Simulation summary

r2SCAN gives a neutral S vacancy in BaVS2O8 [R-3] (36-atom cell) a M<sub>tot</sub> per cell of 3 μB and a maximum atom-resolved spin moment of 0.802 μB.
PET-MAD-S 1.6 (machine-learned potential) predicts that the point defect Se<sub>Zn</sub> (site 3 of 3) in tetragonal Zn<sub>3</sub>P<sub>2</sub> (substitution level 1/24) has an energy of substitution of 1.8 eV.
PBEsol gives the neutral point defect V<sub>B</sub> in CeNi<sub>4</sub>B [P6/mmm, No. 191] (36-atom simulation cell, with respect to the elemental phases) a defect formation enthalpy ΔH<sub>f</sub> of 1.1 eV.
optPBE-vdW gives Ti4RuAlN2 [P-6m2] (remark: doubtful: it includes the strain energy of another functional's geometry) a formation enthalpy of -1.2 eV atom⁻¹.
PBEsol gives the point defect Cu<sub>Pd</sub> in Pd<sub>2</sub>B [Pnnm, No. 58] (substitution level 1/16) an energy of substitution of 1.1 eV.
PBEsol predicts that ordered Rb<sub>0.5</sub>K<sub>0.5</sub>CaSb [P4mm, No. 99] has an atomic volume of 39 Å^3/atom.
rev-vdW-DF2 predicts that a (110)-oriented film of PtGe<sub>2</sub> (approx. thickness 11 Å, Ir instead of the outermost Pt) has a work function Φ of 4.9 eV.
TM predicts that a CaO<sub>2</sub>(100) slab [Pna2<sub>1</sub>, No. 33] (film thickness 3.5 Å) (remark: doubtful: it includes the strain energy of another functional's geometry) has a surface energy σ of 1.1 J/m2.
r2SCAN gives a (110) film of PtAl (about 9 Å thick) a work function Φ of 4.8 eV.
PBEsol gives Na2LiRh3S6 [R-3] a hole effective mass (harmonic mean over directions) of 1.292 m₀, a Hill-averaged shear modulus G<sub>H</sub> of 36.93 GPa, an E<sub>Hill</sub> of 94.91 GPa, a highest zone-center phonon frequency of the computed cell of 352.1 1/cm, an alloy formation enthalpy from the P-3m1 parent compounds LiRhS<sub>2</sub> and NaRhS<sub>2</sub> of 13.96 meV per atom and a Poisson's ratio (Voigt–Reuss–Hill average) of 0.285.
r2SCAN predicts that ordered Hf<sub>0.5</sub>Ti<sub>0.5</sub>WO<sub>4</sub> [Imm2, No. 44] has an a-axis length of 6.758 Å, a b of 6.787 Å, a lattice constant c of 5.953 Å, a calculated density of 8.782 g/cm³, a mean nearest-neighbour distance of 1.959 Å and a smallest interatomic separation of 1.923 Å.
PBEsol+D3 predicts that the neutral point defect In<sub>i</sub> in ordered In<sub>0.25</sub>Ga<sub>0.75</sub>As [Pm, No. 6] (32-atom simulation cell, with respect to the elemental phases) (remark: doubtful: it includes the strain energy of another functional's geometry) has a defect formation enthalpy ΔH<sub>f</sub> of 2.0 eV.
LDA+U predicts that the point defect Sb<sub>Bi</sub> in NiPtBi<sub>2</sub>O<sub>8</sub> [P2/m, No. 10] (substitution level 1/4) has a density of states within about 0.4 eV of the Fermi energy of 0.221 states/eV per atom, a spin polarisation near the Fermi level of -7.18 %, a M<sub>tot</sub> per cell of 4.003 μB and a maximum atom-resolved spin moment of 1.753 μB.
r2SCAN predicts that Au substituting for Cr in Cr3Ge [Pm-3n] (1 in 24) has an energy of substitution of 2.6 eV.
LDA predicts that ordered Mg<sub>0.5</sub>Zn<sub>0.5</sub>Se [I-42d, No. 122] (remark: doubtful: it includes the strain energy of another functional's geometry) has a formation enthalpy of -0.9 eV atom⁻¹.
r2SCAN+SOC predicts that the neutral point defect Si<sub>i</sub> in Y<sub>3</sub>NiIn<sub>3</sub>Si<sub>2</sub> [P31m, No. 157] (27-atom simulation cell, with respect to the elemental phases) (remark: doubtful: it includes the strain energy of another functional's geometry) has a defect formation enthalpy ΔH<sub>f</sub> of 2.6 eV.
rVV10 gives the neutral point defect Hf<sub>Te</sub> (site 3 of 3) in HfSeTe [Cm, No. 8] (27-atom simulation cell, with respect to the elemental phases) a defect formation enthalpy ΔH<sub>f</sub> of 3.2 eV.
HSE06 gives MgCu<sub>2</sub>SiS<sub>2</sub>Se<sub>2</sub> [Fmm2, No. 42] a formation enthalpy of -0.8 eV atom⁻¹.
r2SCAN gives AuPO<sub>4</sub> [C2/c, No. 15] a formation enthalpy of -1.5 eV atom⁻¹.
HSE06 predicts that a (110)-oriented film of CrTi<sub>2</sub>Te<sub>4</sub> (thickness: approx. 7 Å, indexing: ordered cell, substitution: Se for outermost Te) (remark: doubtful) has a maximum atom-resolved spin moment of 3.706 μB.
MACE-MPA-0 (machine-learned potential) predicts that PdPtGe [P4/nmm, No. 129] has a Hill-averaged shear modulus G<sub>H</sub> of 20.45 GPa, an E<sub>Hill</sub> of 58.84 GPa, a C<sub>11</sub> of 180.4 GPa, a C<sub>12</sub> of 153.5 GPa, a C<sub>13</sub> of 130.3 GPa and a C<sub>33</sub> of 254.3 GPa.
optB88-vdW gives a (101)-oriented film of Ca<sub>3</sub>W<sub>2</sub>N<sub>6</sub> (thickness: approx. 8 Å, indexing: ordered cell, substitution: As for outermost N) an electron affinity (EA) of 4.4 eV.
r2SCAN predicts that Ce<sub>3</sub>SnS<sub>8</sub> [Pm-3m, No. 221] has a density of states within about 0.4 eV of the Fermi energy of 0.654 states/eV per atom.
rev-vdW-DF2 predicts that the point defect Ag<sub>Pt</sub> in Ca<sub>3</sub>PtZn<sub>3</sub> [P-1, No. 2] (substitution level 1/4) has a density of states within about 0.4 eV of the Fermi energy of 0.618 states/eV per atom.
HSEsol gives a V<sub>9</sub>Ir(100) slab [C2/m, No. 12] (film thickness 18.0 Å) (remark: doubtful: it includes the strain energy of another functional's geometry) a surface energy σ of 3.7 J/m2.
r2SCAN predicts that InGa<sub>2</sub>AsSb<sub>2</sub> [Imm2, No. 44] has an a-axis length of 4.335 Å, a b of 12.93 Å and a lattice constant c of 6.131 Å.
SOGGA predicts that the (10-11) surface of Ir3Zn2 [R-3m] (4.7 Å film) has a work function Φ of 4.9 eV.
HSEsol gives a RbSrSb(100) slab [P4/nmm, No. 129] (film thickness 11.2 Å) a calculated minimum direct band gap of 1.502 eV.
PBEsol gives the point defect Sc<sub>In</sub> (6-fold site) in In<sub>5</sub>Se<sub>8</sub> [I-4m2, No. 119] (substitution level 1/10) (remark: doubtful: the average over energy may be far from the value at the Fermi level itself, and can even change the other way) a density of states within about 0.4 eV of the Fermi energy of 0.634 states/eV per atom.
HISS gives Ag2HgSnS3Te [Cm] an electron band mass of 0.13 m₀.
r2SCAN+D3(BJ)-ATM gives ScIBr [P2<sub>1</sub>/m, No. 11] an atomic volume of 30 Å^3/atom.
HSE06 gives a TaMo<sub>3</sub>(110) slab [Fm-3m, No. 225] (film thickness 8.9 Å) (remark: doubtful: it includes the strain energy of another functional's geometry) a surface energy σ of 3.2 J/m2.